First-principles data

monoclinic hafnium(IV) oxide, Nb_Hf-N_i pair, charge -1, spin 1/2, about C1 symmetry, nucleus: Nb with 7 O at 2.00 to 2.33 Å and 1 N at 2.10 Å, part of the defect and with the most spin by PBEsol on HSE06 geometries (remark: transition-metal guests' couplings missed their lab check; this charge is never the stable one; much of the isotropic part may be the PAW potential's error; the PAW potential put a test molecule's isotropic part far off; the orbital term is left out, and may be large) → A_iso(⁹³Nb) -147 MHz
β-trisilicon tetranitride, point defect Nb_Si, charge -1, spin 1, about Cs symmetry, nucleus: Nb with 5 N at 1.96 to 2.60 Å, part of the defect and with the most spin by r²SCAN on HSE06 geometries (remark: transition-metal guests' couplings missed their lab check; much of the isotropic part may be the PAW potential's error; the PAW potential put a test molecule's isotropic part far off; the orbital term is left out, and may be large; in a test radical the isotropic part was over 25% off the all-electron value) → A_iso(⁹³Nb) -222 MHz